Calculated properties

Q: What does r²SCAN give for Fe4Ni (Fmmm, #69)?
A: The interband ε2 at 0.5 eV is 32, the interband ε2 at 0.75 eV is 23, the interband ε2 at 1 eV is 20, the interband ε2 at 1.25 eV is 18, the interband ε2 at 1.5 eV is 18 and the interband ε2 at 2 eV is 18.

Task: estimate the r²SCAN result for YPtCuSi2 (P4/nmm).
Answer: interband ε2 at 0.5 eV 48, interband ε2 at 0.75 eV 30, interband ε2 at 1 eV 17, interband ε2 at 1.25 eV 15, interband ε2 at 1.5 eV 14 and interband ε2 at 2 eV 12

Task: estimate the r²SCAN result for SrZn6Ga4 (P-6m2).
Answer: interband ε2 at 0.5 eV 123, interband ε2 at 0.75 eV 70, interband ε2 at 1 eV 80, interband ε2 at 1.25 eV 60, interband ε2 at 1.5 eV 70 and interband ε2 at 2 eV 31

Task: estimate the r²SCAN result for SmIrSb (Pnma, #62).
Answer: interband ε2 at 0.5 eV 42, interband ε2 at 0.75 eV 25, interband ε2 at 1 eV 21, interband ε2 at 1.25 eV 16, interband ε2 at 1.5 eV 15 and interband ε2 at 2 eV 12

Q: What does r²SCAN give for MgPd2Ga2 (P4/mbm, #127)?
A: The interband ε2 at 0.5 eV is 29, the interband ε2 at 0.75 eV is 35, the interband ε2 at 1 eV is 44, the interband ε2 at 1.25 eV is 33, the interband ε2 at 1.5 eV is 24 and the interband ε2 at 2 eV is 17.

Q: What does r²SCAN give for Mn2Ni3As (R-3m)?
A: The interband ε2 at 0.5 eV is 48, the interband ε2 at 0.75 eV is 30, the interband ε2 at 1 eV is 25, the interband ε2 at 1.25 eV is 31, the interband ε2 at 1.5 eV is 28 and the interband ε2 at 2 eV is 20.

Task: estimate the r²SCAN result for SrCu4Ga4 (I4/m, #87).
Answer: interband ε2 at 3 eV 14 and interband ε2 at 5 eV 5.9

Task: estimate the r²SCAN result for Y4Au3Zn (Pmm2, #25).
Answer: interband ε2 at 0.5 eV 80, interband ε2 at 0.75 eV 46, interband ε2 at 1 eV 41, interband ε2 at 1.25 eV 33, interband ε2 at 1.5 eV 22 and interband ε2 at 2 eV 13

Q: What does r²SCAN give for SrLa3Pd8 (R3m, #160)?
A: The interband ε2 at 0.5 eV is 31, the interband ε2 at 0.75 eV is 38, the interband ε2 at 1 eV is 50, the interband ε2 at 1.25 eV is 34, the interband ε2 at 1.5 eV is 22 and the interband ε2 at 2 eV is 20.

Q: What does r²SCAN give for Sc2Pt3In2 (C2/m, #12)?
A: The interband ε2 at 0.5 eV is 64, the interband ε2 at 0.75 eV is 38, the interband ε2 at 1 eV is 34, the interband ε2 at 1.25 eV is 24, the interband ε2 at 1.5 eV is 15 and the interband ε2 at 2 eV is 20.

Task: estimate the r²SCAN result for TiCu4ZnAl2 (P4/mmm, #123).
Answer: interband ε2 at 3 eV 15 and interband ε2 at 5 eV 9.5

Task: estimate the r²SCAN result for Ti2CrCu (P4/mmm, #123).
Answer: interband ε2 at 3 eV 20 and interband ε2 at 5 eV 10

Q: What does r2SCAN+rVV10 give for SnSbSe3 (P21/m, #11)?
A: The interband ε2 at 3 eV is 26 and the interband ε2 at 5 eV is 6.3.

Task: estimate the r²SCAN result for Heusler Ni2MnSn.
Answer: interband ε2 at 0.5 eV 16, interband ε2 at 0.75 eV 11, interband ε2 at 1 eV 12, interband ε2 at 1.25 eV 8.4, interband ε2 at 1.5 eV 8.4 and interband ε2 at 2 eV 13

Q: What does r2SCAN+rVV10 give for Sc3BiSb2 (Immm, #71)?
A: The interband ε2 at 0.5 eV is 5.3, the interband ε2 at 0.75 eV is 5.1, the interband ε2 at 1 eV is 14, the interband ε2 at 1.25 eV is 17, the interband ε2 at 1.5 eV is 18 and the interband ε2 at 2 eV is 16.

Task: estimate the r²SCAN result for Y5Pd2As (I4/mcm, #140).
Answer: interband ε2 at 3 eV 8.1 and interband ε2 at 5 eV 7.3

Task: estimate the r2SCAN+rVV10 result for BaAlBi2 (P4/nmm, #129).
Answer: interband ε2 at 0.5 eV 28, interband ε2 at 0.75 eV 14, interband ε2 at 1 eV 9.6, interband ε2 at 1.25 eV 6.9, interband ε2 at 1.5 eV 6.5 and interband ε2 at 2 eV 8.6

Task: estimate the r²SCAN result for LiY6Al5 (Cmmm, #65).
Answer: interband ε2 at 3 eV 14 and interband ε2 at 5 eV 4.3

Q: What does r2SCAN+rVV10 give for Y3GeTe2 (C2/c)?
A: The interband ε2 at 3 eV is 8.6 and the interband ε2 at 5 eV is 9.2.

Task: estimate the r²SCAN result for CeGa2Al2 (I4/mmm, #139).
Answer: interband ε2 at 0.5 eV 53, interband ε2 at 0.75 eV 38, interband ε2 at 1 eV 37, interband ε2 at 1.25 eV 38, interband ε2 at 1.5 eV 32 and interband ε2 at 2 eV 24

Q: What does r²SCAN give for Hf3Nb2Sn3 (P63/mcm, #193)?
A: The interband ε2 at 0.5 eV is 51, the interband ε2 at 0.75 eV is 29, the interband ε2 at 1 eV is 25, the interband ε2 at 1.25 eV is 22, the interband ε2 at 1.5 eV is 24 and the interband ε2 at 2 eV is 26.

Task: estimate the r²SCAN result for LaCu (Pm-3m, #221).
Answer: interband ε2 at 0.5 eV 25, interband ε2 at 0.75 eV 23, interband ε2 at 1 eV 19, interband ε2 at 1.25 eV 15, interband ε2 at 1.5 eV 15 and interband ε2 at 2 eV 14

Q: What does r²SCAN give for Sr3PdIn3Ge2 (P-62m, #189)?
A: The interband ε2 at 0.5 eV is 25, the interband ε2 at 0.75 eV is 18, the interband ε2 at 1 eV is 21, the interband ε2 at 1.25 eV is 27, the interband ε2 at 1.5 eV is 28 and the interband ε2 at 2 eV is 25.

Q: What does r²SCAN give for Ni3AlGe (P-1, #2)?
A: The interband ε2 at 0.5 eV is 70, the interband ε2 at 0.75 eV is 63, the interband ε2 at 1 eV is 36, the interband ε2 at 1.25 eV is 27, the interband ε2 at 1.5 eV is 23 and the interband ε2 at 2 eV is 16.

Q: What does r²SCAN give for MnRuAs (P-62m, #189)?
A: The interband ε2 at 3 eV is 20 and the interband ε2 at 5 eV is 8.6.

Q: What does r²SCAN give for CaLaMg2In2 (P-3m1, #164)?
A: The interband ε2 at 0.5 eV is 18, the interband ε2 at 0.75 eV is 36, the interband ε2 at 1 eV is 42, the interband ε2 at 1.25 eV is 31, the interband ε2 at 1.5 eV is 20 and the interband ε2 at 2 eV is 16.

Q: What does r²SCAN give for Y6CS5 (C2/m, #12)?
A: The interband ε2 at 3 eV is 3.5 and the interband ε2 at 5 eV is 4.4.

Q: What does r²SCAN give for Rh2IrGe4 (C2/m, #12)?
A: The interband ε2 at 0.5 eV is 22, the interband ε2 at 0.75 eV is 13, the interband ε2 at 1 eV is 10, the interband ε2 at 1.25 eV is 9.6, the interband ε2 at 1.5 eV is 14 and the interband ε2 at 2 eV is 17.

Task: estimate the r²SCAN result for Ni8Si2Sb (C2/m, #12).
Answer: interband ε2 at 0.5 eV 66, interband ε2 at 0.75 eV 43, interband ε2 at 1 eV 32, interband ε2 at 1.25 eV 30, interband ε2 at 1.5 eV 25 and interband ε2 at 2 eV 18

Q: What does r²SCAN give for ZrFeRu2C (P4/mmm, #123)?
A: The interband ε2 at 0.5 eV is 23, the interband ε2 at 0.75 eV is 19, the interband ε2 at 1 eV is 18, the interband ε2 at 1.25 eV is 15, the interband ε2 at 1.5 eV is 20 and the interband ε2 at 2 eV is 27.

Task: estimate the r²SCAN result for Cu2Au4Zn5 (P2/m, #10).
Answer: interband ε2 at 0.5 eV 79, interband ε2 at 0.75 eV 41, interband ε2 at 1 eV 26, interband ε2 at 1.25 eV 17, interband ε2 at 1.5 eV 15 and interband ε2 at 2 eV 17

Q: What does r²SCAN give for AgZr4S8 (F-43m, #216)?
A: The interband ε2 at 3 eV is 7.4 and the interband ε2 at 5 eV is 7.4.